Calculated properties

ordered Cs₀.₅Rb₀.₅CaH₃ (Fm3̄m) was studied in DFT (PBEsol), where its average high-frequency dielectric constant equals 3.493, its long-wavelength index of refraction (isotropic average) equals 1.869 and its refractive index difference n_e − n_o equals 0.000.

Within HSE06 hybrid DFT, the ordered MgSe₀.₅Te₀.₅(112̄0) surface (R3̄m) (6.0 Å thick layer) is found to have a mean NN distance of 2.740 Å, a slab thickness between the outermost nuclei of 4.318 Å and a min. internuclear distance of 2.655 Å.